Compound  Case  Theory  Remark  Adsorption energy of the reactant in the initial state, negative when bound [eV]  Reaction energy from the separated reactants to the product [eV]
clean Si(100)-p(2×2) with buckled dimers  etch step NF3(g) → F (on 1 Si) + NF2 (on 1 Si) (NF3 breaking its N-F bond), surface unit cell of 1.18 nm²  r2SCAN+rVV10  not checked against measurements  -0.30  -4.75